Computed values

formula  space group  system  functional  remark  result
CH$_3$CH$_2$OH* → CH$_3$CH$_2$O* + H* on Ir(111) at an hfac precoverage of 1.9 nm⁻²  -  1.61 nm² cell, hfac: hexafluoroacetylacetonate  optB88-vdW//rev-vdW-DF2  not checked against measurements  energy change of the surface reaction, each species adsorbed on its own 0.55 eV
monoclinic HfO$_2$  P2$_1$/c  $\mathrm{C_{O}}$–$\mathrm{La_{Hf}}$, O site in a shell of 3 Hf, mean radius 2.08 Å, charge states +2 and +1 with net moments of 1 μB and 2 μB respectively, the +2 state being metastable  DD-r2SCAN  it has rearranged away from the named sites; one charge is never the lowest (negative U)  (2+/+) defect level above the top of the valence band 2.69 eV; (2+/+) defect level below the bottom of the conduction band 3.89 eV
Q³ α-cristobalite SiO$_2$(101) surface (4.9 SiOH nm⁻²)  -  gain peak (mostly the O-H stretch of OH bonded to Si) in the infrared difference spectrum (after less before, reacting groups only, field normal to the surface, 20 cm-1 line width) of the step O-HfBr3* + H2O → O-HfBr2(OH)* + HBr (earlier: HfBr4 binds at O-H and loses Br as HBr), simulation cell of 1.6 nm²  r2SCAN+rVV10  not checked against measurements; the product may have lower forms  increase in infrared intensity per cell (equivalent single line of the same height) 16 km/mol
F- and NH-terminated amorphous Si$_3$N$_4$ (4.3 and 4.3 per nm², respectively)  -  N atom (bonded to 2 H and C, and to Si of the surface; donating an H bond to N) of intact adsorbed aniline, adsorbed at an areal density of 0.86/nm²  HSE06 ΔSCF on r2SCAN+rVV10 geometries  its lab check passed, but had no case like this; one small patch, and a learned potential made the glass; the surface is metastable, as it has a lower form  N 1s core-level binding energy (CLBE, from the surface's pre-adsorption vacuum level, aligned to one measured peak) 405.62 eV; nitrogen 1s core-electron binding energy shift (ΔCEBE) from the same level in the substrate 2.71 eV
BF3 adsorbed on chlorinated rutile TiO2(110), with 2.6 terminal Cl and 2.6 bridging Cl per nm²  -  coverage 0.87 per nm², intact  HSE06-D3//r2SCAN+rVV10  not checked against measurements; depends on the slab's thickness  adsorption energy (negative if bound) -0.71 eV
BeCu  Pm$\bar{3}$m  stretched along [110], otherwise unconstrained  DFT (PBEsol)  not checked against measurements; in r2SCAN an instability sets in before the peak  engineering strain corresponding to the ideal tensile strength 22.5 %
Al(CH3)2Cl adsorbed on Al-terminated Ni2Al3(10-11)  -  -  RPBE//rev-vdW-DF2  the same calculation in rev-vdW-DF2 missed its lab check on binding energies  ΔG$_{ads}$ (harmonic approximation, 200 °C, 10 Pa) 0.44 eV; ΔG$_{ads}$ (harmonic approximation, 300 °C, 10 Pa) 0.72 eV; ΔG$_{ads}$ (harmonic approximation, 400 °C, 10 Pa) 0.99 eV
Mo(100) slab, initially bare, with Br surface coverage of 15.2 atoms per square nanometre  -  reaction 1/2 Br2(g) → Br(surface), cell area 0.79 nm²  rev-vdW-DF2//r2SCAN+rVV10  r2SCAN+rVV10 missed its lab check; a rebuilt layer, which a real surface needn't reach; r2SCAN+rVV10's magnetism here may be an artefact  average reaction energy from zero to this coverage -1.77 eV; average reaction energy from 10.1 per nm² to this coverage -0.46 eV
amorphous-phase Ga$_2$O$_3$  -  O atom (bonded to 3 Ga; 3.63 Å from the defect) at interstitial H (charge -1; as a hydroxyl; nearest metals Ga at 2.5 Å, Ga at 2.5 Å, Ga at 2.8 Å, Ga at 2.9 Å and Ga at 3.1 Å)  HSE06 on r2SCAN geometries  such values missed their lab check; a learned potential made the glass; metals trap two of the electrons  oxygen-17 quadrupolar coupling C_Q 5.75 MHz
(2×1)-reconstructed Ge(100) surface with one OH/H pair on every dimer and all OH on the same side of the row  -  etch step (*Ge)2(*GeH)Ge(OH) + HCl(g) → (*Ge)2(*GeH)GeCl + H2O(g) (HCl replacing OH), at the Ge coordinated before reaction to one O (1.80 Å) and three Ge (2.44, 2.45, 2.52 Å), the 1.80 Å bond breaking, 1.28 nm² cell  HSE06-D3(BJ)//r2SCAN+rVV10 with a CCSD(T) cluster correction  r2SCAN+rVV10 missed its lab check on barriers; a higher saddle may lie on the way; a proton is already shared or passed in the adsorbed state; the saddle covers only a later part of the step  E$_a$ (from the adsorbed state) 0.21 eV
WC  P-6m2  Zr on W's site  optB86b-vdW on r2SCAN geometries  not checked against measurements; may not be converged with the cell's size  defect formation energy of dissolved Zr, chemical potentials fixed by bulk Zr and bulk W 0.94 eV
HfZrO4  Pc  Y on Hf's site next to interstitial H, polar orthorhombic phase, Hf and Zr in alternate (001) planes, charge 0  DFT (r2SCAN)  such values missed their lab check  initial-state O 1s core-level binding energy shift relative to the pristine crystal for an atom 1.1 Å from the defect center 1.51 eV; initial-state O 1s core-level binding energy shift relative to the pristine crystal for an atom 2.0 Å from the defect center -0.23 eV; initial-state O 1s core-level binding energy shift relative to the pristine crystal for an atom 2.2 Å from the defect center -0.20 eV; initial-state O 1s core-level binding energy shift relative to the pristine crystal for an atom 2.4 Å from the defect center -0.24 eV; initial-state O 1s core-level binding energy shift relative to the pristine crystal for an atom 2.8 Å from the defect center -0.28 eV; initial-state O 1s core-level binding energy shift relative to the pristine crystal for an atom 2.9 Å from the defect center 0.10 eV
corundum (Al$_2$O$_3$)  -  $\mathrm{Si_{Al}}$–$\mathrm{Si_{Al}}$, charge -1, spin 1/2, about C3 symmetry, nucleus: Al with 6 O at 1.84 to 2.01 Å, 4.37 Å from the atom with the most spin, mean of 3 alike  r2SCAN on HSE06 geometries  this charge is never the stable one; the isotropic part lacks core polarization  a$_{iso}$(²⁷Al) 8.76 MHz; axial part b of the aluminum-27 hyperfine interaction (A∥ = A$_{iso}$ + 2b) 0.67 MHz
gaseous NbI4  -  name: niobium tetraiodide  G0W0@ωB97X-D3(BJ)//ωB97X-D3(BJ)  not checked against measurements  binding energy of the occupied level numbered 1 from the HOMO, degenerate sets counted once 7.4 eV; binding energy of the occupied level numbered 2 from the HOMO, degenerate sets counted once 9.7 eV; binding energy of the occupied level numbered 3 from the HOMO, degenerate sets counted once 10.7 eV; binding energy of the occupied level numbered 4 from the HOMO, degenerate sets counted once 10.8 eV; binding energy of the occupied level numbered 5 from the HOMO, degenerate sets counted once 11.1 eV; binding energy of the occupied level numbered 6 from the HOMO, degenerate sets counted once 11.3 eV
LiF(100)  -  ligand transfer F* + AlCl(CH3)2 → Cl* + AlF(CH3)2, which hands Cl to a top Li atom (originally bonded to 5 F), 1.18 nm² cell  r2SCAN+rVV10  -  change in zero-point energy on adsorption, before reaction 0.05 eV; change in zero-point energy from the separated reactants to the separated products 0.00 eV
Si(111) with 100% of its topmost atoms present as Si–H (one H each)  -  band of the bend of SiH bonded to three Si (8 modes per cell) at the reacting site after the step Si-H* + SiMe3(NMe2) → Si-SiMe3* + HNMe2, simulation cell of 1.2 nm²  r2SCAN+rVV10  not checked against measurements; the product may have lower forms  infrared intensity per cell for polarization perpendicular to the surface 1.8 km/mol
fluorinated ($\bar{1}$11) facet of m-ZrO$_2$ carrying 18.0 F per square nanometre  -  ligand transfer F* + SiHCl(CH3)2 → H* + SiFCl(CH3)2, which hands H to a top Zr atom (originally bonded to 5 F and 3 O), cell area 1.33 nm²  r2SCAN+rVV10  not checked against measurements; the starting site has a lower form; the surface is metastable, as it has a lower form  ΔE$_{ads}$ before reaction (negative if bound) -0.63 eV; energy of reaction from the isolated reactants to the adsorbed products, without desorption 0.15 eV; energy of the separated products relative to the separated reactants, in the most stable surface configuration found 0.46 eV
bare Rh(111) substrate  -  ordered monolayer of the alkyne C8H6 (R-C≡CH → RCC* + ½ H2, R = phenyl)  optB88-vdW on rev-vdW-DF2 geometries  this kind of calculation missed its lab check  energetically most favorable coverage on a per-molecule basis (out of 3.22, 4.02 and 4.6) 4.02 molecules/nm²
amorphous In-Ga oxide (In:Ga = 2:1)  -  O atom (bonded to 3 In and 1 Ga; 2.79 Å from the defect) at an O vacancy with one H 4.1 Å away (charge -1; as H on metal; the missing O was bonded to 1 In and 2 Ga; the metals nearest to the vacant site are In at 1.6 Å, In at 1.6 Å, In at 2.9 Å, In at 3.2 Å and Ga at 3.5 Å)  HSE06 on r2SCAN geometries  such values missed their lab check; a learned potential made the glass; metals trap two of the electrons, and in HSE06 such forms are almost never as stable as charge +1  oxygen-17 quadrupolar coupling C_Q 2.86 MHz
adsorbate-free Ru(0001)  -  O atom (bonded to C and Hf) of intact adsorbed Hf(OiPr)4, adsorbed at an areal density of 0.63/nm²  RPBE ΔSCF on r2SCAN+rVV10 geometries  not checked against measurements  core-level O 1s binding-energy shift (relative to O bonded to C and Hf in gaseous Hf(OiPr)4, after adding the adsorbate-free surface's work function) -0.48 eV
the aqueous cleavage of the Si-Si bond of SiF3-SiF3 (a cluster model of silicon) by F⁻  -  3 further explicit waters, etchant at 1 mol/L, associative path  ωB97M-V/C-PCM//B3LYP-D4  this method missed its lab check; in ωB97M-V/SMD it lies below a neighboring minimum, so is no barrier from that side  free energy of the H-transfer transition state TS4 relative to the isolated reactants at 25 °C -59.6 kJ mol⁻¹; Gibbs energy of the fifth transition state relative to the separated reactants (Si-O forms and 2 H transfers, 25 °C) -58.0 kJ/mol
amorphous In-Ga-Zn oxide (In:Ga:Zn = 2:1:3)  -  In atom (bonded to 5 O at 2.08 to 2.21 Å), defect-free, quenched sample 7  r2SCAN with semicore states  such values missed their lab check, which had only other elements; a learned potential made the glass  nuclear quadrupole interaction constant C_Q(¹¹⁵In) 243 MHz
polar orthorhombic (Pca21) HfO2 with In on 6.25% of the cation sites and compensating vacancies on 1.56% of the O sites  -  (111) film at -2% biaxial strain, one quasi-random Hf30In2O63 cell, lowest unconstrained path found for polarization reversal in 32 formula units  r2SCAN+rVV10  not checked against measurements  ferroelectric switching energy barrier 33.2 meV per formula unit